Simulation summary

Formula; System; Functional; ΔE_mix vs. isostructural 2D Mo2SeS3 and 2D Mo2Te3Se [meV/atom]
Mo4TeSe2S5; sheet; PET-OMat-S (machine-learned potential); -5.700